Simulation summary

harmonic transition-state theory on optB88-vdW//rev-vdW-DF2 predicts that the dissociation step *CH2C → *CH2 + *C on the (110) facet of W (remark: the same calculation in rev-vdW-DF2 missed its lab check on barriers) has a log10 of the rate constant of the forward reaction in s⁻¹ at 200 °C of 0.6, a log10 of the rate constant of the forward reaction in s⁻¹ at 300 °C of 2.8, a log10 of the rate constant of the forward reaction in s⁻¹ at 400 °C of 4.4 and a log10 of the reverse rate constant in s⁻¹ at 300 °C, per site at unit coverages of -0.1.
harmonic transition-state theory on rev-vdW-DF2 predicts that CH2C(O)CHC(C)O* → CH2C(O)CHCC* + O* on Co(0001) (remark: this method missed its lab check on barriers) has a log10 of the rate constant of the forward reaction in s⁻¹ at 200 °C of 3.2, a log10 of the rate constant of the forward reaction in s⁻¹ at 300 °C of 5.0, a log10 of the rate constant of the forward reaction in s⁻¹ at 400 °C of 6.3 and a log10 of the reverse rate constant in s⁻¹ at 300 °C, per site at unit coverages of -0.7.